- substitutional Pd at a top-layer Al site of the Al/Rh-terminated RhAl(110) surface: RPBE on rescaled rev-vdW-DF2 geometries (remark: the same calculation in rev-vdW-DF2 missed its lab check on pure metals) ΔE_sub (Pd from Pd(s), Al to Al(s)) 1.69 eV, solute segregation energy (zero at the corresponding site 4.3 Å deep, negative where this site is more stable) -0.72 eV
- Pd-doped stepped Ru(10-15) (one dopant atom on the Ru site 3.9 Å below the surface): BEEF-vdW on rescaled rev-vdW-DF2 geometries (remark: the same calculation in rev-vdW-DF2 missed its lab check on pure metals) ΔE_sub (Pd from Pd(s), Ru to Ru(s)) 0.56 eV
- Ta in place of one Ti atom 2.8 Å below the Si/Ti-terminated C54-TiSi2(131) surface, axes a < b < c: BEEF-vdW on rescaled rev-vdW-DF2 geometries (remark: the same calculation in rev-vdW-DF2 missed its lab check on pure metals) ΔE_sub (Ta from Ta(s), Ti to Ti(s)) 0.17 eV, solute segregation energy (zero at the corresponding site 4.6 Å deep, negative where this site is more stable) 0.00 eV
- substitutional Mg on the Si site 4.5 Å below the Mo/Si-terminated (110) surface of tetragonal MoSi2: BEEF-vdW on rescaled rev-vdW-DF2 geometries (remark: the same calculation in rev-vdW-DF2 missed its lab check on pure metals) ΔE_sub (Mg from Mg(s), Si to Si(s)) 1.53 eV
- single zirconium atom in place of Ni in the top plane of the ferromagnetic Ni (111) surface: BEEF-vdW on rescaled rev-vdW-DF2 geometries (remark: the same calculation in rev-vdW-DF2 missed its lab check on pure metals) E_sub (Zr from Zr(s), Ni to FM Ni(s)) -1.38 eV, solute segregation energy (zero at the corresponding site 4.0 Å deep, negative where this site is more stable) -0.51 eV
- Ni-site Pd in amorphous Ni55W45, mean over sites: PBEsol on r2SCAN geometries (remark: not checked against measurements; a learned potential made the glass) site-substitution energy against elemental bulk Pd and Ni 0.42 eV
- Pd_Si defect 3.3 Å beneath the Ni/Si-terminated (010) surface of NiSi, axes b < a < c: rev-vdW-DF2 (remark: this method missed its lab check on pure metals) ΔE_sub (Pd from Pd(s), Si to Si(s)) 1.01 eV, solute segregation energy (zero at the corresponding site 5.0 Å deep, negative where this site is more stable) -0.44 eV
- Hf in place of one Mo atom in the top plane of the Mo(100) surface: BEEF-vdW on rescaled rev-vdW-DF2 geometries (remark: the same calculation in rev-vdW-DF2 missed its lab check on pure metals) ΔE_sub (Hf from Hf(s), Mo to Mo(s)) -1.07 eV, solute segregation energy (zero at the corresponding site 4.6 Å deep, negative where this site is more stable) -1.01 eV
- single Rh-for-Si substitution 3.5 Å beneath the terminating Ni layer of δ-Ni2Si(100), axes b < a < c: BEEF-vdW on rescaled rev-vdW-DF2 geometries (remark: the same calculation in rev-vdW-DF2 missed its lab check on pure metals; the clean slab may be magnetic) ΔE_sub (Rh from Rh(s), Si to Si(s)) 2.43 eV
- Ta-site Ga in amorphous Ir45Ta55, mean over sites: PBEsol on r2SCAN geometries (remark: not checked against measurements; a learned potential made the glass; only 2 sites gave a value) site-substitution energy against elemental bulk Ga and Ta -0.15 eV
- H in place of one Rh atom in the top plane of the Rh(110) surface, H sits at the side of the vacancy, whose formation is included: r2SCAN+rVV10 on rescaled rev-vdW-DF2 geometries (remark: the same calculation in rev-vdW-DF2 missed its lab check on pure metals) E_f(H_Rh) with μ_H = ½ E(H2, g) and μ_Rh from bulk Rh 0.05 eV, solute segregation energy (zero at the corresponding site 5.2 Å deep, negative where this site is more stable) -1.50 eV
- Ag in place of one Ta atom 0.9 Å below the N-terminated ε-TaN(10-11) surface: BEEF-vdW on rescaled rev-vdW-DF2 geometries (remark: the same calculation in rev-vdW-DF2 missed its lab check on pure metals; a host atom moved far off its site) ΔE_sub (Ag from Ag(s), Ta to Ta(s)) 2.42 eV, solute segregation energy (zero at the corresponding site 3.3 Å deep, negative where this site is more stable) -2.29 eV
- Sb_Ru defect 2.1 Å beneath the Al/Ru-terminated (110) surface of RuAl: r2SCAN+rVV10 on rescaled rev-vdW-DF2 geometries (remark: the same calculation in rev-vdW-DF2 missed its lab check on pure metals; the slab may have a lower magnetic state) E_form(Sb_Ru) with respect to SbH3(g) − 3/2 H2(g) and solid Ru -0.26 eV, solute segregation energy (zero at the corresponding site 4.2 Å deep, negative where this site is more stable) -0.54 eV
- Si-terminated IrSi(011) surface with one Si atom at 2.7 Å depth replaced by H, axes b < a < c: rev-vdW-DF2 (remark: this method missed its lab check on pure metals) E_f(H_Si) with μ_H = ½ E(H2, g) and μ_Si from bulk Si 2.78 eV
- Re on Zr's site in amorphous Cu50Zr50, mean over sites: RPBE on r2SCAN geometries (remark: not checked against measurements; a learned potential made the glass; only 1 site gave a value) site-substitution energy against elemental bulk Re and Zr 0.87 eV
- Ta-site Sn in amorphous TaB2, mean over sites: RPBE on r2SCAN geometries (remark: not checked against measurements; a learned potential made the glass) site-substitution energy against elemental bulk Sn and Ta 4.46 eV